First-principles data

With DFT-HSE06, we obtain for hexagonal Ni₆In₂SnSb [P-6m2] a near-Fermi-level density of states (DOS, window half-width ≈ 0.4 eV) of 0.407 states/eV per atom.

With DFT-PBEsol, we obtain for Al4N2PAs [R3m] a near-Fermi-level density of states (DOS, window half-width ≈ 0.4 eV) of 0.125 states/eV per atom.

Calculations on LaTi2AlO6 [Pmc21] with DFT (LDA) yield a near-Fermi-level density of states (DOS, window half-width ≈ 0.4 eV) of 0.456 states/eV per atom.

Calculations on a neutral carbon vacancy (V_C) (next to 6 Hf) in trigonal HfNbCSn [P-3m1] (32-site supercell) with DFT-PBEsol yield a near-Fermi-level density of states (DOS, window half-width ≈ 0.4 eV) of 0.452 states/eV per atom.